DFT results

With MGGAC, we obtain for the (010) surface of LiMgInO3 (Imm2) (6.4 Å film) an electron affinity χ of 2.61 eV.

Calculations on a neutral iron antisite on the antimony site (Fe_Sb) (next to 2 Co and 1 Fe) in FeCoSb4 (P2/m, no. 10) (24-atom cell, μ_i = μ_i(pure element)) with DFT-r2SCAN (remark: doubtful: it includes the strain energy of another functional's geometry) yield a defect formation enthalpy ΔH_f of 2.20 eV.

Calculations on the (0001) surface of Ru3Co (P63/mmc) (6.2 Å film) with DFT-PBEsol yield a surface formation energy of 2.89 J m-2.

With OFR2, we obtain for PdAg (P-6m2, no. 187) a formation energy from the elements of -0.05 eV/atom.

With rVV10, we obtain for neutral interstitial molybdenum (Mo_i) in TaMo3Se6Te2 (P1, no. 1) (supercell size: 24 atoms) (remark: doubtful: the cells may differ in a second way, such as a distortion that only some of them made, so their differences needn't come from the stated change) a DOS near E_F (about ±0.4 eV) of 0.353 states/eV per atom.

With r2SCAN+SOC, we obtain for a neutral indium antisite on the ruthenium site (In_Ru) (next to 6 Ru and 8 Ta) in Ta2Ru3In (P4/mmm, no. 123) (24-atom cell, μ_i = μ_i(pure element)) a defect formation enthalpy ΔH_f of 2.61 eV.

With DFT-PBEsol, we obtain for BaSr5S2Te2Se2 (Pm, no. 6) (remark: doubtful) an effective mass of electrons of 0.37 mₑ.

With HSEsol, we obtain for the MnFe3Co(010) surface (Imm2, no. 44) (3.5 Å thin film) a DOS near E_F (about ±0.2 eV) of 0.207 states/eV per atom and a degree of spin polarisation around E_F of 34.08 %.

With DFT-HSE06, we obtain for Te substituting for P (next to 4 In) in In2Ga5P3Sb4 (Cm) (1 in 9) a calculated energy gap between occupied and unoccupied states of 0.000 eV.

With PBEsol+DMFT, we obtain for V6FeIr (Pm-3) a calculated band gap E_g of 0.00 eV.

Calculations on neutral interstitial barium (Ba_i) in Ba2MgB2S6 (C2/m, no. 12) (33-atom cell, μ_i = μ_i(pure element)) with PET-OMat-S (machine-learned potential) yield a defect formation enthalpy ΔH_f of -0.20 eV.

Calculations on BaZn2Al5 (Immm) with WC (remark: doubtful: it includes the strain energy of another functional's geometry) yield a formation energy from the elements of -0.21 eV/atom.

Calculations on Sn substituting for In in CrPt6In (P4/mmm) (1 in 4) with DFT-r2SCAN yield a lattice parameter along the a axis of 3.957 Å, a cell length c of 7.928 Å, an average distance from the impurity site to the 12 nearest atoms of 2.835 Å and a relative change in volume per atom of 0.136 %.

With DFT-r2SCAN, we obtain for a neutral niobium vacancy (V_Nb) (site 3 of 3) in Nb7Rh (R-3m, no. 166) (supercell size: 32 atoms) a mean outward NN displacement Δr around the defect of -0.078 Å and a maximum displacement of a host atom from its unrelaxed position of 0.128 Å.

With DFT-HSE06, we obtain for a neutral aluminum vacancy (V_Al) in Mg2CoAl3 (P63/mmc, no. 194) (supercell size: 36 atoms) a DOS near E_F (about ±0.4 eV) of 0.372 states/eV per atom.

Calculations on a neutral copper antisite on the aluminum site (Cu_Al) (site 1 of 3) in La2Ir3CuAl4 (C222, no. 21) (supercell size: 30 atoms) with DFT-r2SCAN yield a DOS near E_F (about ±0.4 eV) of 0.595 states/eV per atom.

Calculations on the triiron boride(010) surface (Pnma, no. 62) (13.0 Å thin film) with DFT-PBEsol yield an average nearest-neighbor distance ⟨d_NN⟩ of 2.039 Å, a slab thickness between the outermost nuclei of 12.20 Å and a shortest interatomic distance of 2.014 Å.

Calculations on the SrPt2ZnGe(100) surface (I-4m2, no. 119) (6.5 Å thin film) with HISS (remark: doubtful: it includes the strain energy of another functional's geometry) yield a surface formation energy of 0.99 J m-2.

With DFT-PBEsol, we obtain for the La3Pd6Zn2Al(10-10) surface (P-3m1, no. 164) (4.9 Å thin film) an electron work function of 4.05 eV.

Calculations on a neutral aluminum vacancy (V_Al) in ordered In0.75Al0.25N (Pmm2, no. 25) (supercell size: 32 atoms) with DFT-r2SCAN yield a total magnetization of the cell of 3 μ_B and a largest local spin magnetic moment μ_spin of 0.563 μ_B.

With SevenNet-0 (machine-learned potential), we obtain for Au8ZnAl2 (P-1, no. 2) a formation energy from the elements of -0.25 eV/atom.

Calculations on a neutral selenium vacancy (V_Se) (next to 3 Ca, 1 Mn and 2 Sn) in Ca2MnSnSe4 (P2/m, no. 10) (32-atom cell, μ_i = μ_i(pure element)) with DFT-HSE06 yield a defect formation enthalpy ΔH_f of 3.40 eV.

Calculations on barium on the strontium site (Ba_Sr) in SrZn4Si3 (P4/mmm, no. 123) (1 of 4 replaced) with r2SCAN+SOC yield a DOS near E_F (about ±0.4 eV) of 0.206 states/eV per atom.

Calculations on the Rb3LaCl6(010) surface (C2/m, no. 12) (16.0 Å thin film) with DFT-r2SCAN yield an ionization potential (IP) of 7.21 eV.

Calculations on the neutral hydrogen interstitial (H_i) in body-centered tetragonal niobium dioxide (I41/a, no. 88) (48-atom host supercell, O-rich regime) with DFT-r2SCAN yield a defect formation enthalpy ΔH_f of 0.93 eV.

With DFT-r2SCAN, we obtain for the Ti2V2GaS8(110) surface (Imm2, no. 44) (4.8 Å thin film) an average nearest-neighbor distance ⟨d_NN⟩ of 2.283 Å, a slab thickness between the outermost nuclei of 2.805 Å and a shortest interatomic distance of 2.239 Å.

With DFT (LDA), we obtain for the (100) surface of V10Mo (C2/m) (15.9 Å film) (remark: doubtful: it includes the strain energy of another functional's geometry) a surface formation energy of 3.07 J m-2.

Calculations on hafnium on the titanium site (Hf_Ti) in anatase titanium dioxide (I41/amd, no. 141) ((001)-oriented, in-plane biaxial strain of -1%, 1 of 10 sites doped) with AM05 (remark: doubtful: it includes the strain energy of another functional's geometry) yield a substitution energy E_sub of -1.11 eV.

With DFT-HSE06, we obtain for a neutral As-on-Al antisite (site 5 of 6) in Al6AsSb5 (Cm) (48-atom cell) a mean outward NN displacement Δr around the defect of 0.115 Å and a maximum displacement of a host atom from its unrelaxed position of 0.247 Å.

With DFT-PBEsol, we obtain for silver on the rhodium site (Ag_Rh) in CeRh2Si2 (I4/mmm, no. 139) (1 of 10 replaced) a substitution energy E_sub of 2.13 eV.

Calculations on Co2CuAl2 (I4/mmm, no. 139) with DFT-PBEsol yield a frequency of the lowest Γ-point optical mode (negative values denote imaginary frequencies) of 136.0 1/cm.

With DFT-r2SCAN, we obtain for In8N2As4BiSb (Cm) a volume of 26.8 Å³ per atom.